Simulation summary

At the HSE06 on r2SCAN geometries level, an O atom (bonded to 4 Zn; 3.22 Å from the defect) at an O vacancy (charge +2; the missing O was bonded to 1 In and 2 Zn; nearest metals Zn at 2.2 Å, In at 2.6 Å, Zn at 2.9 Å, Zn at 3.2 Å and In at 3.2 Å) in a-In–Ga–Zn–O with cation ratio In:Ga:Zn = 3:1:2 (remark: such values missed their lab check; a learned potential made the glass) shows a quadrupole coupling C_Q of ¹⁷O of -1.27 MHz.
According to LAK on r2SCAN geometries, an O atom (bonded to 1 In, 1 Ga and 1 Zn; 3.54 Å from the defect) at an O vacancy holding two H (charge +2; as one H on metal and a hydroxyl; the missing O was bonded to 2 Ga and 1 Zn; nearest metals Ga at 2.0 Å, Zn at 2.1 Å, Ga at 2.5 Å, Ga at 3.1 Å and In at 3.4 Å) in a-InGaZnO$_{4}$ (remark: such values missed their lab check; a learned potential made the glass) has a quadrupole coupling C_Q of ¹⁷O of 4.87 MHz.
According to LAK on r2SCAN geometries, an O atom (bonded to 3 Ga at 1.83 to 1.90 Å) in amorphous Ga-Zn oxide (Ga:Zn = 5:1) (defect-free, quenched sample 1) (remark: such values missed their lab check; a learned potential made the glass) has a quadrupole coupling C_Q of ¹⁷O of 6.32 MHz.
According to HSE06 on r2SCAN geometries, an O atom (bonded to 4 In; 3.07 Å from the defect) at interstitial H (charge -1; as a hydroxyl; nearest metals In at 2.3 Å, In at 2.7 Å, Zn at 2.8 Å, In at 2.8 Å and Zn at 3.0 Å) in a-In-Zn-O (cation ratio In:Zn = 1:1) (remark: such values missed their lab check; a learned potential made the glass; it may ionize in a larger cell; metals trap two of the electrons, and in HSE06 such forms are almost never as stable as charge +1; includes a lasting rearrangement of the glass) has a quadrupole coupling C_Q of ¹⁷O of -2.26 MHz.
According to HSE06 on r2SCAN geometries, an O atom (bonded to 3 Ga; 2.59 Å from the defect) at interstitial H (charge -1; as H on metal; nearest metals Ga at 1.6 Å, Ga at 2.5 Å, Ga at 2.6 Å, Ga at 2.8 Å and Ga at 3.7 Å) in a-Ga$_{2}$O$_{3}$ (remark: such values missed their lab check; a learned potential made the glass; usually not the lowest form at this charge; includes a lasting rearrangement of the glass) has a quadrupole coupling C_Q of ¹⁷O of 5.35 MHz.
According to HSE06 on r2SCAN geometries, an O atom (bonded to 3 Ga; 3.21 Å from the defect) at an O vacancy (charge 0; the missing O was bonded to 1 In, 2 Ga and 1 Zn; nearest metals In at 1.4 Å, Ga at 1.8 Å, Zn at 2.5 Å, Ga at 2.5 Å and Ga at 3.5 Å) in a-In–Ga–Zn–O with cation ratio In:Ga:Zn = 1:2:1 (remark: such values missed their lab check; a learned potential made the glass) has a quadrupole coupling C_Q of ¹⁷O of 5.41 MHz.
According to r2SCAN with semicore states, an O atom (bonded to 4 Zn at 1.97 to 2.02 Å) in a-In-Zn-O (cation ratio In:Zn = 1:2) (defect-free, melt-quenched sample 1) (remark: such values missed their lab check; a learned potential made the glass) has a quadrupole coupling C_Q of ¹⁷O of 2.61 MHz.
At the DFT-r2SCAN level, an O atom (of a hydroxyl; neighbours In at 2.14 Å (which has 6 O), In at 2.20 Å (6 O); H at 0.983 Å; 0.98 Å from the defect) at interstitial H (charge -1; as a hydroxyl; nearest metals Zn at 2.5 Å, In at 2.5 Å, In at 2.5 Å, In at 2.7 Å and Zn at 2.9 Å) in a-In–Ga–Zn–O with cation ratio In:Ga:Zn = 4:2:3 (remark: such values missed their lab check; a learned potential made the glass; it may ionize in a larger cell; metals trap two of the electrons, and in HSE06 such forms are almost never as stable as charge +1; the sign means little, as η is near 1) shows a quadrupole coupling C_Q of ¹⁷O of 6.20 MHz and a field-gradient asymmetry η of 0.78.
At the HSE06 on r2SCAN geometries level, an O atom (bonded to 2 In and 1 Zn; to 3 In and 1 Zn without the defect; 3.61 Å from the defect) at interstitial H (charge +1; as a hydroxyl; nearest metals In at 2.6 Å, In at 2.7 Å, Zn at 2.9 Å, In at 2.9 Å and In at 3.1 Å) in a-In–Ga–Zn–O with cation ratio In:Ga:Zn = 3:1:1 (remark: such values missed their lab check; a learned potential made the glass) shows a quadrupole coupling C_Q of ¹⁷O of 2.92 MHz.
According to LAK on r2SCAN geometries, an O atom (bonded to 3 In and 1 Zn; 3.23 Å from the defect) at an O vacancy holding one H (charge +1; as H on metal; the missing O was bonded to 1 In and 2 Ga; nearest metals In at 1.9 Å, Ga at 2.4 Å, Ga at 2.7 Å, Zn at 3.2 Å and Zn at 3.3 Å) in a-In–Ga–Zn–O with cation ratio In:Ga:Zn = 2:1:1 (remark: such values missed their lab check; a learned potential made the glass) has a quadrupole coupling C_Q of ¹⁷O of 1.31 MHz.
According to DFT-r2SCAN, an O atom (bonded to 1 In and 3 Zn; 3.92 Å from the defect) at interstitial H (charge +1; as a hydroxyl; nearest metals Ga at 2.4 Å, Zn at 2.4 Å, Zn at 2.6 Å, Ga at 3.2 Å and Zn at 3.4 Å) in a-In–Ga–Zn–O with cation ratio In:Ga:Zn = 1:3:6 (remark: such values missed their lab check; a learned potential made the glass) has a quadrupole coupling C_Q of ¹⁷O of 3.45 MHz and a field-gradient asymmetry η of 0.29.
At the r2SCAN with semicore states level, an O atom (bonded to 3 In at 2.06 to 2.14 Å) in a-In-Ga-O (cation ratio In:Ga = 1:1) (defect-free, melt-quenched sample 4) (remark: such values missed their lab check; a learned potential made the glass) shows a quadrupole coupling C_Q of ¹⁷O of 4.05 MHz.
According to DFT-r2SCAN, an O atom (neighbours Zn at 1.92 Å (which has 4 O), Zn at 1.95 Å (4 O), In at 2.15 Å (6 O); 2.3 Å from the defect) at an O vacancy (charge +2; the missing O was bonded to 2 In, 1 Ga and 1 Zn; nearest metals In at 1.9 Å, Zn at 2.0 Å, Ga at 2.4 Å, In at 2.6 Å and Zn at 3.2 Å) in a-In–Ga–Zn–O with cation ratio In:Ga:Zn = 1:1:4 (remark: such values missed their lab check; a learned potential made the glass) has a quadrupole coupling C_Q of ¹⁷O of 5.22 MHz and a field-gradient asymmetry η of 0.79.
According to HSE06 on r2SCAN geometries, an O atom (bonded to 2 In and 1 Ga at 1.84 to 2.26 Å) in a-In–Ga–Zn–O with cation ratio In:Ga:Zn = 2:2:1 (defect-free, melt-quenched sample 3) (remark: such values missed their lab check; a learned potential made the glass) has a quadrupole coupling C_Q of ¹⁷O of 4.85 MHz.
At the HSE06 on r2SCAN geometries level, an O atom (bonded to 1 Ga and 2 Zn at 1.82 to 2.05 Å) in a-In–Ga–Zn–O with cation ratio In:Ga:Zn = 1:3:2 (defect-free, melt-quenched sample 3) (remark: such values missed their lab check; a learned potential made the glass) shows a quadrupole coupling C_Q of ¹⁷O of 4.67 MHz.
According to HSE06 on r2SCAN geometries, an O atom (bonded to 1 In and 2 Zn at 1.87 to 2.01 Å) in a-In-Zn-O (cation ratio In:Zn = 1:3) (defect-free, melt-quenched sample 1) (remark: such values missed their lab check; a learned potential made the glass) has a quadrupole coupling C_Q of ¹⁷O of 5.42 MHz.